DFT-HSE06 predicts that CdPb₅S₂Se₄ (P1) has a calculated energy gap of 1.0 eV.

DFT-HSE06 predicts that Pd2CuSn (Pmmm) (at 4 GPa) has a calculated energy gap of 0.0 eV.

DFT-HSE06 predicts that the strontium lanthanum tin oxide SrLa₂SnO₆ (R3̄) has a calculated energy gap of 5.4 eV.

DFT-HSE06 predicts that the potassium barium molybdenum telluride KBaMo₆Te₆ (P6̄) has a calculated energy gap of 0.0 eV.